Simulation summary

(100) Cu2BeBr4 surface [I-42m, no. 121], thickness t = 14.0 Å by DFT-PBEsol -> EA 3.5 eV
Ni6Pd2N, film, in (111) orientation,, ~8 Å thick, indexed on the ordered crystal's axes, outermost Ni replaced by Co by DFT-HSE06 -> DOS near EF (about ±0.2 eV) 0.208 states/eV per atom, spin polarisation of the electronic states near the Fermi level -20.51 %, largest single-site spin moment (m_max) 2.155 μ_B
MoHfN [P3m1, no. 156] by DFT (LDA) -> DOS near EF (about ±0.4 eV) 0.362 states/eV per atom
NpB2 (neptunium diboride) [P6/mmm, no. 191], neutral Np vacancy, 24-atom cell, B-rich growth conditions by DFT (LDA) -> formation energy E_f 3.0 eV